Calculated properties

Crystal	Space group	Theory	Result
Pt6In2B	Fm-3m	r2SCAN	electric field gradient (EFG) Vzz at platinum nuclei -8.68 ×10²¹ V/m²; quadrupole asymmetry parameter for platinum 0.00
CuZnSb2	Amm2	r2SCAN	VLT (10 nm film) 29 %